DFT results

With HSE06 hybrid DFT, we obtain for an O vacancy with added H near the interface of amorphous SiO2 on amorphous InGaZnO4 (model 2) (1.2 Å into the amorphous InGaZnO4 from interface 1) (remark: one site in one model; one charge is only metastable; the glass itself may hold the carrier; the passivant doesn't stay bonded at the defect; the defect moves or rebonds away from this site; an unsure charge correction; its depth differs with its charge; this method missed its lab check) a (+3/+1) charge transition level above the VBM of amorphous InGaZnO$_{4}$ of 3.19 eV.